- amorphous SiO2 with 4.1 OH per nm², reaction Mo(CO)6 → Mo(CO)5* + CO at a full inhibitor layer of methanesulfonic acid (bound by MeSO3H + OH* → CH3SO3* + H2O; 3.4 per nm²), less one molecule per cell,, 1.45 nm² cell, gas at 10 Pa: transition-state theory on HSE06-D3(BJ)//r²SCAN+rVV10 (remark: not checked against measurements; one patch of a glass that a learned potential made; the slab has a lower form; with estimated vibrations) Arrhenius activation energy of the reaction from the adsorbed state (250 °C) 1.44 eV, log10 of the rate constant of the reaction from the adsorbed state in s⁻¹ (250 °C) -0.8, log10 of the reverse rate constant in s⁻¹ (250 °C) 12.0, Arrhenius activation energy of desorption of the gaseous product (250 °C) 0.18 eV, log10 of the rate constant of desorption of the gaseous product in s⁻¹ (250 °C) 11.8, log10 of the reaction probability per collision (250 °C) -9.4
- bare Cu(111), reaction [C4H9S]* + HfCp2Cl2 → Cl* + [C4H9S]Hf(C5H5)2Cl (HfCp2Cl2 = dichlorobis(cyclopentadienyl)hafnium) at a full inhibitor layer of butanethiol (bound by BuSH → C4H9S* + ½ H2; 6.1 per nm²), 1.48 nm² cell, gas at 10 Pa: transition-state theory on rev-vdW-DF2//r²SCAN+rVV10 (remark: not checked against measurements; a structure isn't fully relaxed; an inhibitor lifts off the surface, over an unknown barrier; from a constrained structure, not a true saddle; its electronic state is in doubt; with estimated vibrations) Arrhenius activation energy of the reaction from the adsorbed state (250 °C) 2.85 eV, log10 of the rate constant of the reaction from the adsorbed state in s⁻¹ (250 °C) -14.8, log10 of the reaction probability per collision (250 °C) -29.4
- bare W(110) surface, reaction HfCp(NMe2)3 → C11H22HfN3* + H* (by C-H scission; HfCp(NMe2)3 = (cyclopentadienyl)tris(dimethylamido)hafnium) at a full inhibitor layer of butanethiol (bound by BuSH → C4H9* + S* + ½ H2; 2.7 per nm²), 1.48 nm² cell, gas at 10 Pa: transition-state theory on r²SCAN+rVV10 (remark: not checked against measurements; an unconfirmed saddle; the inhibitors move aside, over an unknown barrier; with estimated vibrations) Arrhenius activation energy of the reaction from the adsorbed state (250 °C) 1.36 eV, log10 of the prefactor of the reaction from the adsorbed state in s⁻¹ (250 °C) 8.2, log10 of the rate constant of the reaction from the adsorbed state in s⁻¹ (250 °C) -4.9, log10 of the reverse rate constant in s⁻¹ (250 °C) 2.5, log10 of the reaction probability per collision (250 °C) -16.3
- β-Si3N4(0001) surface terminated with 6.0 OH nm⁻² and 6.0 NH nm⁻², reaction O-H* + HfCl4 → O-HfCl3* + HCl at a full inhibitor layer of bis(dimethylamino)dimethylsilane (bound by SiMe2(NMe2)2 + H* → SiC4H12N* + C2H7N; 2.0 per nm²), less one molecule per cell,, 1.50 nm² cell, gas at 10 Pa: transition-state theory on HSE06-D3(BJ)//r²SCAN+rVV10 (remark: not checked against measurements; from a constrained structure, not a true saddle; the slab has a lower form; with estimated vibrations) Arrhenius activation energy of the reaction from the adsorbed state (250 °C) 1.57 eV, log10 of the rate constant of the reaction from the adsorbed state in s⁻¹ (250 °C) -2.0, log10 of the reaction probability per collision (250 °C) -2.3
- bare Ru(0001) surface, reaction Hf(OtBu)4 → C16H35HfO4* + H* (by C-H scission; Hf(OtBu)4 = tetrakis(tert-butoxo)hafnium) at a full inhibitor layer of butanethiol (bound by BuSH → C4H9S* + ½ H2; 5.7 per nm²), less one molecule per cell,, 1.57 nm² cell, gas at 10 Pa: transition-state theory on rev-vdW-DF2//r²SCAN+rVV10 (remark: not checked against measurements; with estimated vibrations) Arrhenius activation energy of the reaction from the adsorbed state (250 °C) 2.15 eV, log10 of the rate constant of the reaction from the adsorbed state in s⁻¹ (250 °C) -9.3, log10 of the reverse rate constant in s⁻¹ (250 °C) 9.7, log10 of the reaction probability per collision (250 °C) -24.3
- OH-terminated amorphous Al2O3 (7.2 OH nm⁻²), reaction O-H* + MoO2Cl2 → O-MoO2Cl* + HCl at a full inhibitor layer of (dimethylamino)trimethylsilane (bound by SiMe3(NMe2) + H* → SiC3H9* + C2H7N; 2.7 per nm²), 1.11 nm² cell, gas at 10 Pa: transition-state theory on rev-vdW-DF2//r²SCAN+rVV10 (remark: not checked against measurements; one patch of a glass that a learned potential made; the slab has a lower form; with estimated vibrations) Arrhenius activation energy of the reaction from the adsorbed state (400 °C) 0.73 eV, log10 of the rate constant of the reaction from the adsorbed state in s⁻¹ (400 °C) 6.3, log10 of the reverse rate constant in s⁻¹ (400 °C) 12.3, log10 of the reaction probability per collision (400 °C) -7.4
- OH-terminated amorphous HfO2 (6.7 OH nm⁻²), reaction OH* + EtSH → SEt* + H2O (EtSH = ethanethiol), 1.19 nm² cell, gas at 10 Pa: transition-state theory on optB88-vdW//r²SCAN+rVV10 (remark: r2SCAN+rVV10 missed its lab check on sticking probabilities; an approximate top, which may be no true saddle; one patch of a glass that a learned potential made) Arrhenius activation energy of the reaction from the adsorbed state (250 °C) 0.40 eV, log10 of the rate constant of the reaction from the adsorbed state in s⁻¹ (250 °C) 8.4, log10 of the reverse rate constant in s⁻¹ (250 °C) 10.9, log10 of the reaction probability per collision (250 °C) -2.4